Calculated properties

Ag₂Ca₃Si₄ (No. 12); r2SCAN meta-GGA; reflectance (450 nm): 42 %; reflectance (550 nm): 40 %; reflectance (633 nm): 41 %; reflectance (650 nm): 41 %
AuPd₂ScZn₂ (No. 164); r2SCAN meta-GGA; reflectance (450 nm): 42 %; reflectance (550 nm): 47 %; reflectance (633 nm): 57 %; reflectance (650 nm): 61 %
CoIr₃Sc₂Si₄ (No. 115); r2SCAN meta-GGA; reflectance (450 nm): 48 %; reflectance (550 nm): 50 %; reflectance (633 nm): 51 %; reflectance (650 nm): 53 %
AuRa₄ (No. 221); r2SCAN meta-GGA; reflectance (450 nm): 64 %; reflectance (550 nm): 63 %; reflectance (633 nm): 59 %; reflectance (650 nm): 59 %